Calculated properties

| Compound | Functional | Remark | Q = E_f + E_m along [1-100] (E_f = 0 if no defect must form) [eV] | Q = E_f + E_m along [11-2-6] (E_f = 0 if no defect must form) [eV] | Activation energy in the easiest direction minus the bulk value [eV] | Activation energy of the triple product sδD_gb minus that of bulk diffusion (easiest direction) [eV] |
|---|---|---|---|---|---|---|
| Ta migration along the hcp Ru (11-21)[1-100] symmetric tilt GB | RPBE | the same calculation in r2SCAN missed its lab check | 3.04 | 3.04 | -1.70 | -2.01 |